amorphous mixed oxide of indium, gallium and zinc in the atomic proportions 1:4:1, Zn atom (bonded to 4 O at 1.97 to 2.11 Å), pristine, quenched model 8
functional: LAK on r²SCAN geometries
remark: such values missed their lab check; a learned potential made the glass
⁶⁷Zn quadrupolar coupling constant C_Q: -21.7 MHz

H-covered 4H-SiC(0001), reaction SiH4(g) + H* → SiH3* + H2(g) (exchange with a surface group; the molecule's Si atom gives one of its own H atoms to the leaving group, and takes the surface's) at a surface Si atom, 0.98 nm² cell
functional: ωB97M-V//r²SCAN+rVV10 with a CCSD(T) cluster correction
remark: not checked against measurements
transition-state energy relative to the adsorbed state: 2.57 eV
relative energy of the transition state (zero = separated reactants): 2.40 eV
overall activation energy, largest rise from any state to a later one, with desorption included: 2.57 eV

interstitial Si near the interface of Si4O5N2 on Si(001), 0.3 Å into the amorphous Si4O5N2 from interface 1, bonded to 1 N + 3 Si at charge +2, bonded to 1 O + 2 Si at charge -2, Fermi level at the VBM of Si, against Si
functional: r²SCAN
remark: one site in one model; not checked against measurements
ΔE_f, charge state 0: 0.69 eV

the aqueous cleavage of the In-As bond of In(OH)2(H2O)-AsH2 (a cluster model of InAs) by water, 4 further explicit waters, in pure water, hydrolysis
functional: r²SCAN-D4/SMD//B3LYP-D4
remark: this method missed its lab check; includes the metal's uptake of water; the metal may hold too few waters
ΔG_RC relative to isolated reactants (T = 25 °C): -20.5 kJ/mol
Gibbs free energy of the first transition state (H transfer) relative to the separated reactants at 25 °C: 70.1 kJ/mol
free energy ΔG of the uncleaved intermediate (no group other than water added to the metal) measured from the separate reactants at 25 °C: 29.0 kJ/mol
relative free energy of the product complex (PC) at 25 °C, with the sum of the isolated reactants set to zero: 32.0 kJ/mol

a free-standing (0001) film of 7 cation layers cut from wurtzite (P63mc) ZnO, 2×2 cell, with 2 × (OH⁻ added on the positive face and H⁺ added on the negative face), doped with 1 Ga for Zn and 1 N for O per 36 Å² cell, dopants in the outermost cation layer at the polarization's positive face
functional: one-shot HSE06 on r²SCAN+rVV10 orbitals and geometries
remark: not checked against measurements
solution energy (taking up β-Ga2O3 and NH3 and giving off wurtzite ZnO and H2O): 0.920 eV per Ga

ordered Hf0.5Zr0.5O2 (Pc), carbon incorporated on the oxygen sublattice paired with magnesium incorporated on the hafnium sublattice, polar orthorhombic phase, Hf and Zr in alternate (001) planes, charge -1, spin 1/2, on the O site with 2 Hf and 1 Zr at a mean 2.11 Å, about C1 symmetry, nucleus: Zr with 6 O at 2.06 to 2.44 Å and 1 C at 2.31 Å, 2.31 Å from the atom with the most spin
functional: r²SCAN on HSE06 geometries
remark: the isotropic part lacks core polarization; in a test radical the isotropic part was over 25% off the all-electron value
Zr-91 spin-dipolar hyperfine constant A_dip (A∥ = A_iso + 2A_dip): -4.45 MHz

β-Si3N4(0001) surface with 6.0 OH and 6.0 NH groups per nm², surface O atom (bonded to Si, and to Zr of the adsorbate; accepting 2 H bonds from N; level with the adsorbate-free surface's top heavy atom) beside reacted Zr(NMe2)4 (turned into C8H25N4Zr (with H from the slab, on O)), adsorbed at a surface density of 0.67 × 10¹⁴ per cm²
functional: r²SCAN ΔSCF on r²SCAN+rVV10 geometries
remark: its lab check passed, but had no case like this; the surface is metastable, as it has a lower form; other products may be lower
E_B(O 1s) (adsorbate-free surface E_vac = 0, calibrated to one experimental line): 535.88 eV

hydroxylated bixbyite In2O3(111) with 3.4 bridging OH per nm², etch step *In + *OH + HBr(g) → *In-Br + H2O(g) (HBr turning OH into H2O), lateral cell size: 1.78 nm²
functional: r²SCAN+rVV10
remark: not checked against measurements; a better way to the gas may need less; no saddle was found
overall activation energy (maximum energy rise from any state to any later state, desorption included): 1.05 eV